First-principles data

According to HSE06 hybrid DFT, a lithium substitutional on aluminum in AlN (charge -1, spin 1/2, about C3v symmetry, nucleus: N with 3 Al at 1.89 Å and 1 Li at 2.37 Å, with the most spin) has a principal ¹⁴N hyperfine value (smallest in size) of -12.2 MHz, a principal ¹⁴N hyperfine value (middle in size) of -12.2 MHz, a principal ¹⁴N hyperfine value (largest in size) of 92.0 MHz and a core-polarization part of the isotropic ¹⁴N hyperfine coupling of -34.3 MHz.